Calculated properties

According to r2SCAN, CaNiPdP2 (I-4m2) has a partial DOS of Ca 3d states at EF per eV and Ca atom of 0.22, a partial DOS of Ni 3d states at EF per eV and Ni atom of 0.71, a partial DOS of Pd 4d states at EF per eV and Pd atom of 0.29 and a partial DOS of P 3p states at EF per eV and P atom of 0.31.
According to r2SCAN+rVV10, C10H10BaO8S2 (#15) has a me* of 3.70 m₀.
According to r2SCAN, InMo2O7F (#13) has a conduction-band density-of-states effective mass of 0.99 m₀, an electron effective density of states (Nc) at 300 K of 2.5e+19 cm⁻³, an energy offset of the second conduction band from the first of 0.16 eV, an effective mass of holes of 2.4 m₀, a hole DOS effective mass of 5.5 m₀ and a Nv at 300 K of 3.2e+20 cm⁻³.
At the r2SCAN level, CaCoAgP (#129) shows a partial DOS of Ca 3d states at EF per eV and Ca atom of 0.37, a partial DOS of Co 3d states at EF per eV and Co atom of 0.78, a partial DOS of Ag 4d states at EF per eV and Ag atom of 0.029 and a partial DOS of P 3p states at EF per eV and P atom of 0.34.
According to r2SCAN, CuZnF5 (#14) has an energy above the ground-state hull of 42 meV per atom, an atomization energy per atom of 3.41 eV/atom and a density of 4.61 g/cc.
At the r2SCAN level, La2Rh2Ga (#71) shows a DOS at the Fermi level of 0.68 per eV per atom.
At the r2SCAN level, LaP3O9·3H2O (#174) shows a pressure derivative of the band gap of 115 meV/GPa, a calculated band-gap deformation potential dE_g/d ln V of -4.20 eV, a calculated direct band gap deformation potential ∂Eg,dir/∂ln V of -4.21 eV and a bulk modulus under hydrostatic loading of 36.5 GPa.
At the r2SCAN level, EuY2S3 (#164) shows a first-neighbor distance r(Y–S) of 2.76 Å and a first-neighbor distance r(Eu–S) of 2.89 Å.
According to r2SCAN, Li2CuScO4 (I-4m2) has a first-neighbor distance r(Cu–O) of 1.94 Å, a first-neighbor distance r(Li–O) of 2.07 Å and a first-neighbor distance r(Sc–O) of 2.08 Å.
At the r2SCAN+rVV10 level, Ge2TeS2 (Cc) shows an elastic shear modulus of 4.6 GPa, an E of 11.5 GPa, a Poisson ratio (ν) of 0.24, a density of 3.44 g/cc, a bulk modulus under hydrostatic loading of 4.9 GPa and a universal anisotropy of 14.
At the r2SCAN level, Sr2CuZnGa2 (#72) shows an interband contribution to ε2 at 3 eV of 6.7 and an interband contribution to ε2 at 5 eV of 4.7.
According to r2SCAN+U, MgGaVO4 (#74) has a VB1–VB2 splitting in the spin channel of the VBM of 0.00 eV.
According to r2SCAN+rVV10, BaIn2Te4 (#66) has a Pugh's ratio B/G of 1.66, a speed of sound (longitudinal) of 2.79 km s⁻¹, a vt of 1.61 km s⁻¹, a mean acoustic wave velocity of 1.79 km s⁻¹, a Debye characteristic temperature of 159 K and a κph,min of 0.30 W/mK.
According to r2SCAN, Sr2InAl (Amm2) has an unscreened free-electron (Drude) plasma energy of 3.41 eV, a smallest principal Drude plasma energy ħω_p of 1.64 eV, an energy of the lowest plasmon mode of 10.41 eV, a plasmonic figure of merit −ε′/ε″ at 633 nm of 0.23, a solar absorptivity of the opaque material of 44 % and a daylight transmittance of a 10 nm film of 36 %.
At the r2SCAN level, Y2ScZn3 (#164) shows an interband contribution to ε2 at 0.5 eV of 10, an interband contribution to ε2 at 0.75 eV of 5.8, an interband contribution to ε2 at 1 eV of 12, an interband contribution to ε2 at 1.25 eV of 19, an interband contribution to ε2 at 1.5 eV of 19 and an interband contribution to ε2 at 2 eV of 17.
At the r2SCAN level, TiW3P4 (Pm) shows a Drude plasma energy ħΩ_p of 3.04 eV, an rms band velocity at the Fermi level of 3.18 ×10⁵ m/s, a ρλ of 18.3 ×10⁻¹⁶ Ω m², a minimum unscreened plasma frequency of 2.55 eV, an ωp,max of 3.36 eV and a ρλ product along the best axis of 16.2 ×10⁻¹⁶ Ω m².
At the r2SCAN+U level, MnSb2O6Te (#15) shows a volume of 15.0 Å³ per atom.
According to r2SCAN, Sr2NiRhSn4 (Amm2) has a lightness (L*) of 70, a colour parameter a* of 1, a CIE 1976 b* coordinate of -3 and a C* of 3.
According to r2SCAN, Ba8IrAu3 (#21) has a N(EF) including spin-orbit coupling of 0.54 per eV per atom.
At the r2SCAN+rVV10 level, C22H18CuEr2N2O18 (P-1) shows a Pugh's ratio B/G of 2.14, a speed of sound (longitudinal) of 3.65 km s⁻¹, a vt of 1.96 km s⁻¹, a mean acoustic wave velocity of 2.19 km s⁻¹, a Debye characteristic temperature of 303 K and a κph,min of 0.91 W/mK.
According to r2SCAN+rVV10, tetragonal phosphorus(V) chloride has an effective mass of electrons in the (001) plane of 16 m₀ and an electron effective mass me* along the c direction of 0.76 m₀.
At the r2SCAN level, NbVO5 (#14) shows an electron m* at 15° relative to the c axis of 0.70 m₀, an electron effective mass m* along a direction tilted 15° from the reciprocal axis a* of 0.82 m₀ and an electron effective mass along [010] of 1.1 m₀.
At the r2SCAN level, NiRhZnIn (#216) shows an average Bader charge of Ni of -0.17 e, an average Bader charge of Rh of -0.75 e, an average Bader charge of Zn of 0.36 e and an average Bader charge of In of 0.57 e.
According to r2SCAN, La2Cu2AsO2Te (#99) has an absorption cross section per unit volume of a small sphere in water from 400 to 700 nm of 2.7 μm²/μm³ and an absorption cross section per unit volume of a small sphere in water from 700 to 1350 nm of 12 μm²/μm³.